Simulation summary

HSE run on MgZnTe2 (I-42d), interstitial Te finished: (2+/0) charge transition level above the VBM = 0.28 eV, (2+/0) charge transition level below the CBM = 2.51 eV, (0/−) charge transition level above the VBM = 2.58 eV, (0/−) charge transition level below the CBM = 0.21 eV, (−/2−) charge transition level above the VBM = 2.61 eV, (−/2−) charge transition level below the CBM = 0.18 eV
HSE run on monocalcium gallate (CaGa2O4) (P2_1/c), native Ga interstitial (Ga_i) finished: (3+/+) charge transition level above the VBM = 2.99 eV, (3+/+) charge transition level below the CBM = 1.90 eV
r²SCAN with HSE06 band edges run on Cu2La2O2TeS (P4mm), S vacancy (V_S) (remark: further charges may be stable) finished: (0/2−) charge transition level above the VBM = 1.70 eV, (0/2−) charge transition level below the CBM = 0.60 eV
r²SCAN+rVV10 with HSE06 band edges run on magnesium mercury selenide (MgHgSe2) (P3m1), N-for-Se substitution (N_Se), 1b position, fractional coordinates 1/3, 2/3, 0.11 finished: (3+/−) charge transition level above the VBM = 0.19 eV, (3+/−) charge transition level below the CBM = 0.95 eV
r²SCAN with HSE06 band edges run on gallium aluminum phosphide (GaAl4P5) (Imm2), P antisite on the Al site (P_Al), Wyckoff position 4d (0, 0.4, 0) finished: (2+/+) charge transition level above the VBM = 1.27 eV, (2+/+) charge transition level below the CBM = 1.00 eV, (+/0) charge transition level above the VBM = 1.55 eV, (+/0) charge transition level below the CBM = 0.72 eV, (0/−) charge transition level above the VBM = 2.24 eV, (0/−) charge transition level below the CBM = 0.04 eV
r²SCAN with HSE06 band edges run on wurtzite aluminium nitride, interstitial Ti atom (Ti_i) finished: (+/0) charge transition level above the VBM = 4.72 eV, (+/0) charge transition level below the CBM = 0.88 eV
r²SCAN with HSE06 band edges run on tribasic barium phosphate (Ba3(PO4)2) (R-3m), O vacancy (V_O), Wyck. 18h, x/a = 0.15, y/b = 0.85, z/c = 0.57 (remark: further charges may be stable) finished: (2+/0) charge transition level above the VBM = 2.98 eV, (2+/0) charge transition level below the CBM = 4.02 eV
r²SCAN with HSE06 band edges run on strontium calcium oxide (Sr3CaO4) (Cmmm), native O interstitial (O_i) finished: (0/2−) charge transition level above the VBM = 2.97 eV, (0/2−) charge transition level below the CBM = 1.84 eV
r²SCAN+rVV10 with HSE06 band edges run on silver indium ditelluride (AgInTe2) (I-42d), Sn-for-In substitution (Sn_In) finished: (+/0) charge transition level above the VBM = 0.79 eV, (+/0) charge transition level below the CBM = 0.20 eV
r²SCAN with HSE06 band edges run on titanium tin oxide (TiSn9O20) (C2/m), N-for-O substitution (N_O), site multiplicity 4, Wyckoff letter i, coordinates 0.06, 0, 0.25 (remark: further charges may be stable) finished: (0/−) charge transition level above the VBM = 2.16 eV, (0/−) charge transition level below the CBM = 1.11 eV
r²SCAN with HSE06 band edges run on chalcopyrite copper indium disulfide (I-42d), S antisite on the In site (S_In) finished: (+/0) charge transition level above the VBM = 0.43 eV, (+/0) charge transition level below the CBM = 0.76 eV, (0/−) charge transition level above the VBM = 0.83 eV, (0/−) charge transition level below the CBM = 0.36 eV
HSE run on orthorhombic dicalcium germanide, Y-for-Ca substitution (Y_Ca), Wyck. 4c, x/a = 0.15, y/b = 0.25, z/c = 0.58 finished: (+/0) charge transition level above the VBM = 0.74 eV, (+/0) charge transition level below the CBM = 0.00 eV
HSE run on Sr6Y2Al4O15 (C2), O vacancy, site 4c at 0.07 0.61 0.69 (remark: further charges may be stable; From another starting structure this defect rearranged the whole cell, so a lower form exists, its energies are upper limits, and its levels may be wrong) finished: (2+/+) charge transition level above the VBM = 2.94 eV, (2+/+) charge transition level below the CBM = 2.79 eV, (+/0) charge transition level above the VBM = 3.65 eV, (+/0) charge transition level below the CBM = 2.07 eV
HSE run on monoclinic hafnium(IV) oxide, vacancy–S defect pair (V_Hf–S_O) (remark: S_O–v_Hf(0) can rearrange into a lower defect; S_O–v_Hf can rearrange into a lower defect) finished: (0/2−) charge transition level above the VBM = 3.32 eV, (0/2−) charge transition level below the CBM = 2.37 eV
r²SCAN with HSE06 band edges run on GaSr2GeN (P2_1/m), O-for-N substitution (O_N) finished: (+/0) charge transition level above the VBM = 0.47 eV, (+/0) charge transition level below the CBM = 0.02 eV
HSE run on W2BaTeO9 (P2_1), native O interstitial (O_i) finished: (+/0) charge transition level above the VBM = 1.32 eV, (+/0) charge transition level below the CBM = 3.29 eV, (0/2−) charge transition level above the VBM = 2.83 eV, (0/2−) charge transition level below the CBM = 1.78 eV
DD-RSH-CAM run on PdGeSeS2 (C2/m), S vacancy (V_S), site multiplicity 4, Wyckoff letter i, coordinates 0.13, 0, 0.96 finished: (2+/0) charge transition level above the VBM = 0.65 eV, (2+/0) charge transition level below the CBM = 1.83 eV, (0/−) charge transition level above the VBM = 1.60 eV, (0/−) charge transition level below the CBM = 0.88 eV, (−/2−) charge transition level above the VBM = 2.03 eV, (−/2−) charge transition level below the CBM = 0.44 eV
r²SCAN with HSE06 band edges run on Zn2SrBaO2Se2 (P3m1), Li-for-Sr substitution (Li_Sr) (remark: further charges may be stable) finished: (0/−) charge transition level above the VBM = 0.77 eV, (0/−) charge transition level below the CBM = 2.37 eV
HSE run on CaB4S7 (Pmn2_1), N-for-S substitution (N_S), site 4b, x/a = 0.24, y/b = 0.84, z/c = 0.51 (remark: further charges may be stable) finished: (+/0) charge transition level above the VBM = 0.02 eV, (+/0) charge transition level below the CBM = 3.75 eV, (0/−) charge transition level above the VBM = 0.36 eV, (0/−) charge transition level below the CBM = 3.41 eV
HSE run on indium sesquitelluride (In2Te3) (I4_1md), F-for-Te substitution (F_Te), site 8b, x/a = 0, y/b = 0.24, z/c = 0.23 finished: (+/−) charge transition level above the VBM = 0.98 eV, (+/−) charge transition level below the CBM = 0.94 eV
HSE run on silver cadmium tin sulfide (Ag2CdSnS4) (Pc), Ag vacancy (V_Ag), on the 2a site, fractional coordinates 0.26, 0.33, 0.75 (remark: further charges may be stable) finished: (0/−) charge transition level above the VBM = 0.10 eV, (0/−) charge transition level below the CBM = 1.48 eV
DD-RSH-CAM run on strontium bismuth niobium oxide (SrBi2Nb2O9) (Cmc2_1), Nb vacancy (V_Nb) finished: (+/0) charge transition level above the VBM = 1.44 eV, (+/0) charge transition level below the CBM = 2.90 eV, (0/−) charge transition level above the VBM = 1.72 eV, (0/−) charge transition level below the CBM = 2.62 eV, (−/2−) charge transition level above the VBM = 2.38 eV, (−/2−) charge transition level below the CBM = 1.96 eV
r²SCAN with HSE06 band edges run on intermetallic Hf2RuPdBi2 (I-42d), Sn-for-Bi substitution (Sn_Bi) finished: (0/−) charge transition level above the VBM = 0.01 eV, (0/−) charge transition level below the CBM = 0.54 eV
r²SCAN with HSE06 band edges run on Sr2Bi2O2S3 (C2/m), N on S's site, site 4i at 0.37 0 0.29 finished: (0/−) charge transition level above the VBM = 0.32 eV, (0/−) charge transition level below the CBM = 1.76 eV